Calculated properties

Within RPBE ΔSCF on r²SCAN+rVV10 geometries, a surface Al atom (bonded to 3 Al, and to 5 C and Pt of the adsorbate; 2.3 Å above the adsorbate-free surface's top heavy atom) beside reacted Pt(MeCp)Me3 (split into C3H9Pt (on Al) and C6H7 (on Al)) on clean (111) surface of aluminum (adsorbed at an areal density of 0.91/nm²) (remark: its lab check passed, but had no case like this; other products may be lower) is found to have a core-level Al 2p3/2 binding energy (from the Fermi level, calibrated to one measured line) of 73.55 eV and a core-level Al 2p3/2 binding-energy shift (relative to the substrate's own line) of 0.90 eV. A surface Al atom (bonded to 4 N, and to Ga of the adsorbate; 1.0 Å below the adsorbate-free surface's top heavy atom) beside reacted GaEt3 (split into C4H10Ga (on Al and N) and C2H5 (on Al)) on bare, unpassivated (101̄0) AlN (adsorbed at an areal density of 1.08/nm²) was studied in r²SCAN ΔSCF on r²SCAN+rVV10 geometries (remark: its lab check passed, but had no case like this; its calibration, in a metal, may not carry over; other products may be lower), where its core-level Al 2p3/2 binding energy (from the vacuum level of the adsorbate-free surface, calibrated to one measured line) equals 77.76 eV. Within r²SCAN ΔSCF on r²SCAN+rVV10 geometries, a surface Al atom (bonded to 3 O, and to P of the adsorbate; 0.2 Å above the adsorbate-free surface's top heavy atom) beside intact adsorbed PCl3 on clean α-Al₂O₃(0001) (adsorbed at an areal density of 0.73/nm²) (remark: its lab check passed, but had no case like this; its calibration, in a metal, may not carry over; at best metastable, as a reacted form is lower) is found to have a core-level Al 2p3/2 binding energy (from the vacuum level of the adsorbate-free surface, calibrated to one measured line) of 78.43 eV. An Al atom (bonded to 3 C, and to O of the surface) of intact adsorbed AlMe3 on β-Si₃N₄ (0001) facet functionalized with OH at 6.0/nm² and NH at 6.0/nm² (adsorbed at an areal density of 0.67/nm²) was studied in HSE06 ΔSCF on r²SCAN+rVV10 geometries (remark: its lab check passed, but had no case like this; the surface is metastable, as it has a lower form; its calibration, in a metal, may not carry over), where its core-level Al 2p3/2 binding energy (from the vacuum level of the adsorbate-free surface, calibrated to one measured line) equals 77.82 eV. An Al atom (bonded to 2 C and Cl, and to N of the surface) of intact adsorbed AlMe2Cl on (111) face of TiN with NH filling all positions of the missing next nitrogen layer (adsorbed at an areal density of 1.08/nm²) was studied in r²SCAN ΔSCF on r²SCAN+rVV10 geometries (remark: its lab check passed, but had no case like this; an idealized termination; its calibration, in a metal, may not carry over; a bond of the surface opens), where its core-level Al 2p3/2 binding energy (from the Fermi level, calibrated to one measured line) equals 73.06 eV.